First-principles data

Ba4Sr4SiGe3 (space group P-43m) by TPSSh (remark: doubtful: it includes the strain energy of another functional's geometry) -> formation energy referenced to the F-43m phases of BaSrSi and BaSrGe -0.081 meV per atom